Calculated properties

Crystal	Space group	Case	Theory	Remark	Result
PdNi4S8	F-43m	(001) surface, 4.7 Å film	HSE06 hybrid DFT	-	ionization energy 5.89 eV
RhTeBr	C2/m	sheet, 1 layer	DFT-LDA	-	electron affinity 4.58 eV
NaBaSr₃Ta₃O₁₂	R-3m	-	DFT (PBEsol)	-	formation energy -2.94 eV per atom
ordered In₀.₁₂₅Ga₀.₃₇₅Al₀.₅Sb₀.₈₇₅As₀.₁₂₅	P1	-	r2SCAN meta-GGA	-	electron effective mass 0.09 electron masses
CaTa₂Ru₃	P4/mmm	-	r2SCAN meta-GGA	-	density of states within about 0.4 eV of the Fermi level 0.496 states/eV per atom; shear modulus (Hill average) 84.26 GPa; Young's modulus (Hill average) 212.4 GPa; elastic constant C11 329.6 GPa; elastic constant C12 92.56 GPa; elastic constant C13 75.31 GPa
CoPt₄	I4/m	-	MEAM (force field)	-	bulk modulus 264 GPa
Pd5Ag3	Fmmm	-	r2SCAN-L	-	calculated band gap 0.00 eV
PdFeOTe	P4/nmm	-	r2SCAN meta-GGA	doubtful: it relaxed to a cell whose proportions differ from the given one's by over 8%	volume 17.1 Å³ per atom